Simulation summary

non-crystalline Si₃N₄ with surface concentrations [NH₂] = 4.3 nm⁻² and [NH] = 4.3 nm⁻², etch step (*N)2(*NH)SiF + HF(g) + HF(g) → (*N)2SiF2 + *NH2 + HF(g) (HF breaking the Si-N back bond (to *NH), with a second HF as the proton's relay), at the Si that starts bonded to F at 1.61, N at 1.70, N at 1.78 and N at 1.82 Å, whose 1.70 Å bond breaks, 1.16 nm² cell / HSE06-D3(BJ)//r2SCAN+rVV10 (remark: r2SCAN+rVV10 missed its lab check on barriers; a higher saddle may lie on the way; its edge-sharing tetrahedra may be unusually reactive; one patch of a glass that a learned potential made; one site of one small amorphous model; the path runs on past a lower adduct; the saddle covers only a later part of the step; the saddle covers only part of the step; the surface is metastable, as it has a lower form) / energy barrier for the reverse reaction, starting from an intermediate: 0.43 eV
Ag solute at the Σ9 (221)[11̄0] STGB in fcc Rh, substituting for Rh, 2.31 solute atoms per nm² / LAK + Landauer transport (remark: the same calculation in r2SCAN missed its lab check on pure metals' clean boundaries; may not be converged) / solute-induced increase in specific grain boundary resistance: 0.057 fΩ m² / AR: 0.453 fΩ m² / average electron reflection coefficient: 50.8 % / Landauer conductance per unit area: 1.120 ×10¹⁵ S/m²
Y₂Si₂O₇ (amorphous), reaction Si-O + NH3 → Si-NH2 + H-O of one molecule with one Si-O bond, at one 1.61 Å bond picked for a low transition state, with the attacked Si bonded to 4 O, and the leaving O to 1 Si and 2 Y at angles of 120° and 130° to the bond / transition-state theory on r2SCAN+rVV10 (remark: not checked against measurements; a learned potential made the glass; other bonds change too; may be several orders of magnitude too high; the search is unsure in glasses with a metal; includes the molecule's move from another atom, where it may react more easily; rough, as the saddle's unstable mode wasn't resolved; the attacked bond doesn't fully break; a higher saddle may lie on the way; no tunnelling or back reaction) / log10 of the rate constant in s⁻¹ from the pre-reaction complex at 25 °C: -11.4
wurtzite AlN, Mg_Al–Mg_Al complex, charge -1, spin 1/2, about Cs symmetry, nucleus: Al with 4 N at 1.85 to 1.90 Å, 2.95 Å from the atom with the most spin / PBEsol on HSE06 geometries / e²qQ/h of ²⁷Al: -3.81 MHz / atomic spin population (Voronoi partitioning): -0.003 electrons
alpha-Ga₂O₃, Niᵢ, charge +2, 2 unpaired electrons, no free-carrier scattering, 1e20 defects/cm³, averaged over directions / PBEsol (partly with r2SCAN force constants) + T-matrix and Boltzmann transport (remark: the same calculation in r2SCAN missed its lab check on dopants that give free carriers; the defect's scattering is probably a little low; leaves out scattering by the defect's spin or reorientation) / lattice thermal conductivity at room temperature with defect scattering from force-constant changes only (defect mass neglected): 12.5 W/mK
tetragonal PbTiO3 (P4mm), Ni on Ti's site / DD-RSH-CAM (remark: a lower state may be missing; this method missed its lab check on levels) / emission FWHM at room temperature for hole capture in charge state -3: 0.64 eV
(001)-oriented LaNiO₃/P4mm-PbZr₀.₅Ti₀.₅O₃/LaNiO₃ heterostructure with LaO-terminated electrodes under short-circuit boundary conditions, 17 cation planes thick, ending in (Zr,Ti)O2, ordered alloy, cubic perovskite LaNiO3 strained to fit the film, abrupt single-domain model / RPBE on r2SCAN+rVV10 geometries (remark: the same calculation in HSE06 missed its lab check; the electrode is strained by up to 5.1%; sensitive to spin; carriers spilled into the film in r2SCAN+rVV10, so barriers and fields reflect a pinned band edge, not the interface) / n-type Schottky barrier with polarisation pointing away from the interface: 1.62 eV / φ_Bn at the interface where P points from the film into the electrode: -0.10 eV / hole Schottky barrier height with polarization pointing away from the interface: 0.90 eV / p-type SBH (polarization into the interface): 2.62 eV
SiO2 on Si0.75Ge0.25(110) strained to Si, Si dangling bond (backed by three Si, a centre of the Pb family) with P in place of the Si near the interface, 1.0 Å into the Si0.75Ge0.25 from interface 1 / HSE06 (remark: one site in one model; shallow levels aren't counted) / defect charge q stable over the whole Si₀.₇₅Ge₀.₂₅ bandgap: 0.00 e